Simulation summary

Compound  System  Method  Remark  Shear domain wall thickness in the FK model [nm]
parallel bilayer BN on the sliding pathway with initial state Ab Bc and final state Ab Ca  anion sites in capitals, lowest plane first, at a biaxial strain of -2%  DFT (LDA)  the same calculation in r2SCAN+rVV10 missed its lab check  6.74
2L H-MoTe₂ (parallel, AbA BcB → AbA CaC sliding)  anion sites in capitals, lowest plane first, at a biaxial strain of -4%  optB86b-vdW  the same calculation in r2SCAN+rVV10 missed its lab check; sensitive to the choice of valence shells  4.06